DFT results

At the AM05 level, rhombohedral MoPd3 in R-3m shows a DOS within ~0.2 eV of E_F of 1.029 states/eV per atom and a ⟨v_F⟩ of 3.886 10⁵ m/s. According to OFR2, orthorhombic HfTiNb8 in Cmmm has a DOS within ~0.2 eV of E_F of 1.543 states/eV per atom.